First-principles data

Calculations on surface-bound Ni(PF$_3$)$_2$ on aluminum-terminated Ni$_2$Al$_3$(10-11) with optB88-vdW//rev-vdW-DF2 (remark: the same calculation in rev-vdW-DF2 missed its lab check) yield a formation energy (against Ni(s), HF(g), PH3(g) and H2(g)) of -6.27 eV.
Calculations on Al(iPr-amd)I adsorbed on Al-terminated NiAl(100) (iPr-amd: N,N'-diisopropylacetamidinate) with RPBE//rev-vdW-DF2 (remark: the same calculation in rev-vdW-DF2 missed its lab check; some starts fell apart, so it may be short-lived) yield a formation energy (against Al(s), CH4(g), NH3(g), HI(g) and H2(g)) of 6.12 eV.
Calculations on O_i in a-In-Ga-O (In:Ga = 2:1) (at a site where it rests at charge 0 as a peroxide ion, with O bonded to Ga at 2.07 Å, In at 2.31 Å, In at 2.55 Å, and O bonded to In at 2.14 Å, In at 2.19 Å, Fermi level at the conduction band minimum, against ½O2) with HSE06 (relaxed in HSE06) (remark: a learned potential made the glass; not checked against measurements, and a related check on crystals missed; one site in one model) yield a formation energy (charge -1) of 0.48 eV and a formation energy (charge -2) of -0.80 eV.
Calculations on SiH$_3$* on Si-terminated PtSi(011) (b < a < c) at a preadsorbed Cl coverage of 6.3 nm⁻² (1.58 nm² cell) with r2SCAN+rVV10//rev-vdW-DF2 (remark: the same calculation in rev-vdW-DF2 missed its lab check on clean surfaces; the surface itself rearranges) yield a formation energy (against SiH4(g) and H2(g)) of -0.32 eV and a change in adsorption energy from the clean surface (positive if weaker) of 0.73 eV.
With HSE06, we obtain for a near-interface Si vacancy, SiO$_2$ on relaxed (001) Si$_{0.5}$Ge$_{0.5}$ (4.9 Å into the Si0.5Ge0.5 from interface 2, at a site bonded to 2 Ge + 2 Si, Fermi level at the VBM of Si0.5Ge0.5, against Si) (remark: one site in one model; the defect moves or rebonds away from this site; its rebonding leaves an atom further out short of a bond; not checked against measurements) a formation energy (charge -2) of 3.28 eV.
With r2SCAN+rVV10//rev-vdW-DF2, we obtain for cyclo[CH(SiH)CHCHCHCH] adsorbed on the mixed Mo/Si termination of tetragonal-phase MoSi$_2$(110) (remark: the same calculation in rev-vdW-DF2 missed its lab check) a formation energy (against SiH4(g), CH4(g) and H2(g)) of 4.79 eV.
With HSE06, we obtain for In substituting for Al near the a-Al$_2$O$_3$/a-In$_3$GaZn$_2$O$_8$ interface (1.0 Å into the amorphous Al2O3 from interface 2, at a site bonded to 5 O, Fermi level at the VBM of amorphous In3GaZn2O8, against tetragonal In and fcc Al) (remark: one site in one model; a hybrid's energy for a metal is a doubtful reference; not checked against measurements) a formation energy (charge 0) of 3.34 eV.
Calculations on interstitial O in the near-interface region of the Al$_2$O$_3$/Al$_{0.25}$Ga$_{0.75}$N(0001) system (5.4 Å into the Al0.25Ga0.75N from interface 2, the N face, (000-1), of Al0.25Ga0.75N against Al2O3, bonded to 2 Al + 2 Ga at charge +2, bonded to 2 Al + 1 N at charge 0, Fermi level at the VBM of Al0.25Ga0.75N, against O2 molecules) with HISS (remark: one site in one model; includes a wider rearrangement of the stack; the defect moves or rebonds away from this site; not checked against measurements) yield a formation energy (charge +2) of -2.76 eV and a formation energy (charge +1) of -0.89 eV.
Calculations on a Si vacancy near the 4H-SiC/nitrided SiO$_2$ interface, polar faces (0.6 Å into the 4H-SiC from interface 1, the Si face, (0001), of 4H-SiC against nitrided SiO2, at a site bonded to 3 C + 1 N, Fermi level at the VBM of 4H-SiC, against Si) with r2SCAN (remark: one site in one model; not checked against measurements) yield a formation energy (charge -2) of 10.59 eV, a formation energy (charge -3) of 13.19 eV and a formation energy (charge -4) of 16.13 eV.
With r2SCAN+rVV10//rev-vdW-DF2, we obtain for HCO adsorbed on Mo(321) precovered with 1.2 PhEt per nm² (1.67 nm² cell, PhEt: ethylbenzene) (remark: the same calculation in rev-vdW-DF2 missed its lab check on clean surfaces) a formation energy (against CH4(g), H2O(g) and H2(g)) of 0.24 eV.
With HSE06, we obtain for an N vacancy near the interface of SiO2 on Si3N4 (model 2) (4.9 Å into the amorphous Si3N4 from interface 2, at a site bonded to 3 Si, Fermi level at the VBM of amorphous Si3N4, against N2 molecules) (remark: one site in one model; not checked against measurements) a formation energy (charge +1) of 1.11 eV and a formation energy (charge -1) of 5.87 eV.
Calculations on Mg substituting for Hf near the a-HfO$_2$/a-InGaZn$_4$O$_7$ interface (0.7 Å into the amorphous HfO2 from interface 1, at a site bonded to 5 O, Fermi level at the VBM of amorphous InGaZn4O7, against hcp Mg and hcp Hf) with HISS (remark: one site in one model; not converged with the cell's size; a hybrid's energy for a metal is a doubtful reference; not checked against measurements) yield a formation energy (charge +2) of 2.00 eV and a formation energy (charge -2) of 10.45 eV.
Calculations on Al(CH$_3$)Cl on Al/Rh-terminated RhAl(110) with 5.9 preadsorbed Al(CH$_3$) per nm² (1.01 nm² cell) with rev-vdW-DF2 (remark: this method missed its lab check on clean surfaces) yield a formation energy (against Al(s), CH4(g), HCl(g) and H2(g)) of -1.86 eV and a change in adsorption energy from the clean surface (positive if weaker) of 0.30 eV.
With r2SCAN+rVV10, we obtain for a near-interface oxygen vacancy in the a-Al$_2$O$_3$/SnO(001) stack (4.9 Å into the amorphous Al2O3 from interface 2, at a site bonded to 3 Al, Fermi level at the VBM of SnO, against O2 molecules) (remark: one site in one model; not checked against measurements) a formation energy (charge +1) of 7.20 eV and a formation energy (charge 0) of 6.75 eV.
With HISS, we obtain for Ga substituting for Si near the SiO$_2$/Al$_{0.25}$Ga$_{0.75}$N interfaces on both polar faces (6.0 Å into the amorphous SiO2 from interface 1, the metal face, (0001), of Al0.25Ga0.75N against SiO2, at a site bonded to 4 O, Fermi level at the VBM of Al0.25Ga0.75N, against α-Ga and Si) (remark: one site in one model; includes a wider rearrangement of the stack; a hybrid's energy for a metal is a doubtful reference; not checked against measurements) a formation energy (charge -1) of 7.07 eV.
Calculations on atomic O adsorbed on Ir(211) precovered with 1.6 (Cp) per nm² (1.82 nm² cell) with RPBE//rev-vdW-DF2 (remark: the same calculation in rev-vdW-DF2 missed its lab check on clean surfaces) yield a formation energy (against H2O(g) and H2(g)) of 0.11 eV.
Calculations on CH$_3$CHCH$_3$ on a NiSi(010) surface terminated by both Ni and Si atoms (indexed with b < a < c) with r2SCAN+rVV10//rev-vdW-DF2 (remark: the same calculation in rev-vdW-DF2 missed its lab check) yield a formation energy (against CH4(g) and H2(g)) of 0.98 eV.
Calculations on interstitial gallium near the interface between amorphous Al$_2$O$_3$ and the underlying amorphous InGaZn$_4$O$_7$ (0.2 Å into the amorphous Al2O3 from interface 1, bonded to 4 O at charge +3, bonded to 3 O + 2 Zn at charge +1, Fermi level at the VBM of amorphous InGaZn4O7, against α-Ga) with r2SCAN (remark: one site in one model; not checked against measurements) yield a formation energy (charge +1) of -0.82 eV.
Calculations on La on Si's site near the interface of amorphous La2O3 on amorphous SiO2 (0.6 Å into the amorphous SiO2 from interface 1, at a site bonded to 4 O, Fermi level at the VBM of amorphous La2O3, against double hcp La and Si) with r2SCAN (remark: one site in one model; not checked against measurements) yield a formation energy (charge -1) of 1.49 eV.
Calculations on the Ga_As substitutional defect near the HfO$_2$/GaAs(110) interface (3.1 Å into the GaAs from interface 1, the upper (110) face of GaAs against HfO2, at a site bonded to 4 Ga, Fermi level at the VBM of GaAs, against α-Ga and grey As) with HSE06 (remark: one site in one model; includes a wider rearrangement of the stack; not converged with the cell's size; a hybrid's energy for a metal is a doubtful reference; not checked against measurements) yield a formation energy (charge +2) of 1.75 eV.
With RPBE//rev-vdW-DF2, we obtain for Ti(cyclo[CCHCHCHCH])(N(CH3)2)3 adsorbed on Si/Ti-terminated C54-TiSi2(131) (axes a < b < c) (remark: the same calculation in rev-vdW-DF2 missed its lab check; an adsorbate's ring lies on the surface, and has nearly left its metal; some starts fell apart, so it may be short-lived) a formation energy (against Ti(s), CH4(g), NH3(g) and H2(g)) of 12.06 eV.
With HSE06 (relaxed in HSE06), we obtain for H_i in a-In-Ti-O (In:Ti = 5:1) (mean over sites, Fermi level at the conduction band minimum, against ½H2) (remark: a learned potential made the glass; not checked against measurements; single trapped electrons weren't searched, and may be lower in hybrids) a formation energy (charge +1) of -0.70 eV and a formation energy (charge -1, counting only the hydride at -1) of 1.07 eV.
With rev-vdW-DF2, we obtain for Al(N(CH$_3$)$_2$)3F/Al-terminated D0₂₃-ZrAl$_3$(110) (remark: this method missed its lab check) a formation energy (against Al(s), CH4(g), NH3(g), HF(g) and H2(g)) of 0.39 eV.
Calculations on SiH3SiHSiH3 adsorbed on Co/Si-terminated CoSi(100) precovered with 3.4 CO per nm² (1.17 nm² cell) with r2SCAN+rVV10//rev-vdW-DF2 (remark: the same calculation in rev-vdW-DF2 missed its lab check on clean surfaces; an adsorbate has partly split; the slab's lower magnetic state isn't used) yield a formation energy (against SiH4(g) and H2(g)) of -3.48 eV and a change in adsorption energy from the clean surface (positive if weaker) of 0.47 eV.